Formula & System & Method & Remark & Interatomic distance between bonded O and Si atoms [angstrom] & d(O–Ga_ads) [angstrom] \\
\hline
low-cristobalite SiO$_2$ (101) facet terminated by single silanols at 4.9/nm² & surface O atom (bonded to Si, and to Ga of the adsorbate; 0.4 Å below the adsorbate-free surface's top heavy atom) beside the adsorbed product of the step O-GaCl2* + Sb(SiMe3)3 → O-GaCl(Sb(SiMe3)2)* + SiMe3Cl (earlier: GaCl3 monomer binds at O-H and loses Cl as HCl), coverage 0.61 per nm² & r2SCAN+rVV10 & the product may have lower forms & 1.60 & 1.82 \\